Simulation summary

Compound; Space group; Case; measured; Functional; Remark; Surface energy [J/m²]
ScVSi₂ (100); Pmn2₁, No. 31; 5.4 Å film; -; DFT (PBEsol); doubtful: it includes the strain energy of another functional's geometry; 1.88
cadmium oxide (110); F-43m, No. 216; 7.3 Å film; CdO (Fm-3m): mean surface energy = 0.5 J/m² (rough surface enthalpy from heat of dissolution of powder, heat of solution calorimetry); r²SCAN+D4; doubtful: it includes the strain energy of another functional's geometry; 0.98
Ba₂GeSi (010); Amm2, No. 38; 10.0 Å film; -; AM05; doubtful: it includes the strain energy of another functional's geometry; 0.92
HfNb₂Zr₃C₃N₃ (10-10); P31m, No. 157; 14.3 Å film; -; PET-OMAD-S (machine-learned potential); -; 2.99
RuIrZnSn (110); P4mm, No. 99; 4.4 Å film; -; DFT (PBEsol); -; 1.56
NiSi2; Fm-3m; (110) surface, 3.8 Å film; -; DFT (PBE); doubtful: it includes the strain energy of another functional's geometry; 1.16
AuSn₂Sb₂ (001); C2/c, No. 15; 13.0 Å film; -; r2SCAN meta-GGA; doubtful: it includes the strain energy of another functional's geometry; 0.26
MgCdSe2; P3m1; (11-20) surface, 6.5 Å film; -; DFT (PBE); -; 0.34
Fe₂Co₂PtNi (010); Amm2, No. 38; 3.6 Å film; -; r2SCAN meta-GGA; doubtful: it includes the strain energy of another functional's geometry; 2.36
Al₃NPSb (010); Cm, No. 8; 7.3 Å film; -; MACE-MPA-0 (machine-learned potential); -; 0.54
Cu₂NI (100); C2, No. 5; 4.7 Å film; -; DFT (PBEsol); -; 0.46
KO₃Br (11-20); R3m, No. 160; 11.8 Å film; -; r2SCAN meta-GGA; -; 0.20
LiB₂C₄ (010); Amm2, No. 38; 3.9 Å film; -; DFT (PBEsol); -; 3.75
BaPtSb (11-20); P-6m2, No. 187; 6.8 Å film; -; DFT (PBE); doubtful: it includes the strain energy of another functional's geometry; 0.69
2H-CuAlO2; P63/mmc; (11-20) surface, 4.3 Å film; -; WC; doubtful: it includes the strain energy of another functional's geometry; 1.84
Al₅P₃As₂ (010); Imm2, No. 44; 9.8 Å film; -; DFT (PBEsol); -; 0.84
Ga3AlP2As2; Cm; (010) surface, 9.8 Å film; -; revPBE; doubtful: it includes the strain energy of another functional's geometry; 0.58
RhCo; P-6m2; (11-20) surface, 3.9 Å film; -; SevenNet-l3i5 (machine-learned potential); -; 2.20
L11 PtCo (11-20); -; 5.4 Å film; -; DFT (PBE); -; 1.94
cubic cesium hexafluoroaluminate (110); -; 9.8 Å film; -; r²SCAN+rVV10; -; 0.42
In₃Ga₂P₃As₂ (11-20); R3m, No. 160; 8.2 Å film; -; r2SCAN meta-GGA; doubtful: it includes the strain energy of another functional's geometry; 0.64
Pd4S; P-421c; (100) surface, 10.1 Å film; -; DFT-LDA; -; 1.87
ScGaO₃ (100); C2/m, No. 12; 12.7 Å film; -; DFT (PBE); -; 0.51
CdCu₂ (110); I4/mmm, No. 139; 4.4 Å film; -; PET-MAD-S 1.6 (machine-learned potential); -; 1.14